Calculated properties

Formula & Symmetry & Functional & VRH shear modulus G [GPa] & Aggregate Young's modulus Y (VRH) [GPa] \\
\hline
ordered PdGe0.25Si0.75 & Pm & PET-OMat-S (machine-learned potential) & 48.51 & 130.2 \\